DFT results

GLLB-SC run on ZrHfBa₂O₆ in P4/mmm, under 6 GPa finished: calculated smallest direct gap = 6.515 eV
rigid-ion Morse (force field) run on SnSiO₄ in Cmmm, fixed GeSiO₄ cell finished: shear modulus (Hill average) = 167.4 GPa, Young's modulus (Hill average) = 446.0 GPa
TASK run on antifluorite lithium telluride, under 1 GPa finished: mean electron mass = 0.34 m_e
PBE+U run on Rb2Co3O4 in C2/c finished: volume = 16.0 Å³/atom
PBE+D3(BJ) run on MoWO₄ in P6̄m2, ε_biax = -2% in the (0001) plane (remark: without LO-TO splitting) finished: top optical phonon = 749 cm-1
PBEsol run on SnSi₃O₈ in P3m1 finished: lattice constant a = 5.440 Å, lattice constant c = 9.150 Å, density = 2.344 g/cm³, mean distance to the nearest neighbour = 1.634 Å
PET-MAD-S 1.6 (machine-learned potential) run on SnInAg₂ in P6̄m2 finished: lowest optical phonon at the zone centre (negative if imaginary) = 40.76 cm⁻¹
PBEsol run on CdZnS2 in P-4m2 finished: density = 4.592 g/cm³, mean distance to the nearest neighbour = 2.382 Å, lattice constant a = 3.932 Å, lattice constant c = 5.657 Å, mean distance from the S site to its 4 nearest neighbours = 2.425 Å